When BaIrAs2 in R-3m is calculated with optB88-vdW, the density of states within about 0.2 eV of the Fermi energy is 0.525 states/eV per atom and the mean magnitude of the group velocity on the Fermi surface is 4.472 10⁵ m/s.